Relaxed structures from a DFT study of these cases:
- bulk tetragonal (P42/nmc) HfO2; clamped to the polar phase's lattice in its (100) plane, pseudocubic indices, fourfold axis in the plane along the polar phase's long axis
- bulk hcp Ru; stress-free
- a shorted capacitor of tetragonal (P42/nmc) HfO2 (100) between Ru(0001) electrodes; 8 cation planes thick, clamped to the polar phase's lattice, pseudocubic indices, fourfold axis in the plane along the polar phase's long axis, hcp Ru strained to fit the film, abrupt single-domain model

They can include metastable forms, forms that only their symmetry keeps from distorting, and reference structures, such as a clean host or a free molecule. Many lattices were held, and may come from another functional. Learned potentials proposed many of the starting structures, and made any amorphous part.

A periodic stack of film and electrode (48 Hf, 96 O and 78 Ru atoms), relaxed in r2SCAN+rVV10 with its third lattice vector free:
222
Lattice="5.2214 5.0118 0 -5.2214 10.0236 0 0.1368 -1.7917 33.8375" pbc="T T T"
Hf 0.23 0.405 0.044
Hf 2.765 2.801 0.043
Hf -2.329 7.895 0.051
Hf 2.956 7.956 0.074
Hf 0.01 5.415 0.17
O 1.807 4.427 0.71
O -0.812 13.869 0.735
O 1.175 11.87 0.817
O -3.394 9.368 1.018
O 1.873 9.432 1.024
O 1.226 1.87 1.128
O -0.759 8.871 1.123
O -1.365 11.422 1.126
O 1.259 6.817 1.177
O -0.878 3.966 1.29
O -1.412 6.491 1.381
O 3.892 6.472 1.358
Hf 0.029 12.757 2.411
Hf 2.565 5.342 2.523
Hf 0.002 7.702 2.649
Hf -2.54 10.318 2.573
Hf -0.052 2.637 2.685
Hf -2.519 5.229 2.671
O 3.476 3.673 3.218
O 0.897 4.311 3.357
O -4.354 9.332 3.354
O 0.936 9.304 3.427
O -1.692 8.756 3.487
O -1.691 3.664 3.576
O -0.948 11.391 3.732
O 1.631 11.723 3.691
O 1.602 1.655 3.774
O 1.6 6.674 3.821
O -0.99 6.324 3.883
O 4.169 6.27 3.889
Hf 2.967 2.67 5.047
Hf 0.351 0.287 5.121
Hf 0.335 5.278 5.136
Hf -2.289 7.637 5.128
Hf 0.31 10.321 5.091
Hf 2.929 7.608 5.207
O 2.098 4.324 5.835
O -0.542 13.653 5.818
O -0.528 3.618 5.906
O -0.548 8.652 5.891
O -3.159 9.313 5.864
O 2.049 9.317 5.887
O 1.393 1.682 6.343
O -1.251 11.302 6.313
O 1.362 11.68 6.328
O -1.245 6.277 6.398
O 4.004 6.26 6.422
O 1.36 6.649 6.396
Hf -2.627 5.286 7.645
Hf -2.608 10.322 7.619
Hf -0.008 12.657 7.615
Hf 0.008 2.613 7.66
Hf 2.601 5.298 7.664
Hf -0.025 7.639 7.656
O 3.47 3.605 8.342
O -4.372 9.342 8.328
O -1.755 3.602 8.365
O 0.861 4.317 8.372
O -1.761 8.627 8.378
O 0.853 9.32 8.378
O 1.564 1.651 8.888
O -1.061 6.266 8.931
O 4.157 6.268 8.924
O -3.675 6.675 8.887
O 1.549 6.672 8.927
O -1.05 11.282 8.87
Hf 0.337 0.289 10.149
Hf 2.951 2.63 10.151
Hf 0.342 5.308 10.178
Hf -2.277 7.611 10.166
Hf 2.949 7.636 10.177
Hf 0.329 10.305 10.157
O -0.506 13.614 10.836
O -0.51 3.598 10.858
O 2.098 4.339 10.86
O -0.541 8.612 10.901
O -3.139 9.317 10.857
O 2.089 9.342 10.863
O 1.394 1.659 11.401
O 4.008 6.261 11.436
O -1.219 11.275 11.394
O 1.394 11.67 11.428
O -1.222 6.256 11.474
O 1.387 6.68 11.467
Hf -2.603 10.291 12.636
Hf -0.001 2.63 12.67
Hf -2.633 5.277 12.702
Hf 2.593 5.324 12.688
Hf -0.036 7.62 12.715
Hf 0.001 12.64 12.659
O -1.784 3.548 13.314
O 3.44 3.575 13.275
O 0.811 9.344 13.348
O 0.845 4.349 13.38
O -1.791 8.597 13.433
O -4.36 9.327 13.376
O 1.551 1.624 13.893
O -1.057 11.257 13.91
O -1.077 6.24 14.038
O 4.153 6.247 13.952
O -3.687 6.679 13.966
O 1.528 6.693 14.021
Hf 2.967 2.622 15.093
Hf 0.356 0.296 15.167
Hf -2.282 7.586 15.245
Hf 2.993 7.641 15.208
Hf 0.367 10.317 15.197
Hf 0.393 5.324 15.258
O -0.446 3.569 15.724
O 2.154 9.398 15.696
O -0.485 13.547 15.719
O 2.196 4.374 15.804
O -0.589 8.625 15.9
O -3.241 9.245 16.104
O 1.497 1.723 16.362
O -1.143 11.214 16.416
O 4.086 6.256 16.469
O -3.746 6.667 16.532
O -1.133 6.286 16.625
O 1.484 6.731 16.626
Hf 0.005 2.648 17.619
Hf -0.077 12.639 17.609
Hf -2.597 5.219 17.695
Hf 2.665 5.284 17.693
Hf 0.043 7.742 17.716
Hf -2.609 10.409 17.677
O -1.905 3.354 17.976
O 0.726 9.611 18.001
O 0.876 4.375 18.063
O 4.403 4.352 18.188
O -1.859 12.127 18.527
O 0.962 1.089 18.64
Ru -1.46 8.649 20.132
Ru -2.164 3.276 20.183
Ru 0.264 4.467 20.208
Ru -1.774 6.046 20.215
Ru -3.811 7.507 20.153
Ru 0.962 9.787 20.176
Ru -0.189 1.701 20.345
Ru 4.597 4.103 20.294
Ru 0.603 7.085 20.288
Ru -1.021 11.364 20.296
Ru 2.246 2.89 20.388
Ru 2.626 5.675 20.388
Ru -3.439 10.181 20.382
Ru -1.306 4.542 22.28
Ru -3.325 6.061 22.303
Ru 1.514 8.388 22.307
Ru -0.509 9.883 22.305
Ru -0.084 12.622 22.323
Ru 0.29 0.274 22.442
Ru 2.714 1.43 22.398
Ru 0.697 3 22.376
Ru 3.111 4.146 22.417
Ru 1.098 5.68 22.418
Ru 3.519 6.863 22.396
Ru -0.916 7.222 22.399
Ru -2.908 8.736 22.385
Ru -0.211 1.72 24.533
Ru -2.221 3.27 24.51
Ru 0.181 4.408 24.506
Ru -1.833 5.931 24.499
Ru 0.599 7.121 24.5
Ru -3.835 7.48 24.489
Ru -1.426 8.652 24.505
Ru 0.993 9.808 24.47
Ru -3.426 10.189 24.524
Ru -1.016 11.347 24.52
Ru 2.194 2.867 24.559
Ru 4.605 4.008 24.553
Ru 2.6 5.561 24.556
Ru -0.513 9.903 26.633
Ru 0.297 0.273 26.723
Ru 2.685 1.42 26.699
Ru 0.692 2.97 26.698
Ru 3.094 4.124 26.721
Ru -1.32 4.516 26.685
Ru 1.087 5.669 26.71
Ru -3.331 6.05 26.674
Ru 3.498 6.82 26.678
Ru -0.922 7.193 26.651
Ru 1.484 8.371 26.684
Ru -2.935 8.756 26.687
Ru -0.117 12.6 26.697
Ru -0.205 1.697 28.836
Ru -2.243 3.248 28.812
Ru 0.179 4.399 28.85
Ru -1.872 5.927 28.84
Ru 0.58 7.106 28.837
Ru -3.823 7.491 28.786
Ru -1.441 8.67 28.756
Ru 0.982 9.797 28.845
Ru -1.052 11.328 28.801
Ru 1.819 0.129 28.92
Ru 2.193 2.87 28.924
Ru 4.594 4.016 28.854
Ru 2.56 5.544 28.893
Ru -1.659 1.876 30.834
Ru -1.038 7.291 30.814
Ru 0.284 0.165 30.946
Ru 0.695 2.952 30.942
Ru -1.319 4.575 30.891
Ru -0.558 9.902 30.885
Ru -0.127 12.558 30.86
Ru 2.768 1.495 31.023
Ru 3.14 4.171 30.996
Ru 1.043 5.685 30.991
Ru -3.39 5.952 31.011
Ru 1.477 8.359 30.96
Ru -2.791 9.042 31.634
O -4.01 7.384 32.42
O 1.469 6.978 32.639
O -0.887 2.342 32.713
O 4.228 4.701 32.726
O -0.749 5.037 32.816
O -1.423 7.772 32.76
Hf 0.368 8.405 33.822
